{"compound": "tetragonal aluminium sulfide", "system": "(110) surface, top layer a half-occupied layer of Al, then Al3S6", "method": "r2SCAN", "Al surface-atom displacement along the outward normal, referenced to the slab center [Å]": -1.60}
{"compound": "copper(I) dicyanamide (CuC2N3)", "space_group": "Cmcm, #63", "system": "(110) surface, top layer N, then 2 C", "method": "r2SCAN+rVV10", "half the trace of the surface stress tensor (tensile positive) [N/m]": 0.0}
{"compound": "Mg2Ge0.971C0.029", "space_group": "Fm-3m, #225", "system": "configurationally random alloy", "method": "r2SCAN", "ΔE_mix [meV atom⁻¹]": 11.7, "interaction parameter of mixing Ω_mix [eV per shared site]": 1.262, "crystallographic density D_x [g/cc]": 3.11, "volume in excess of the Vegard's law prediction [%]": 0.1}
{"compound": "Fe3B4", "space_group": "Immm, #71", "system": "(011) surface, top layer a half-occupied layer of Fe, then B", "method": "r2SCAN", "Fe surface-atom displacement along the outward normal, referenced to the slab center [Å]": -0.26}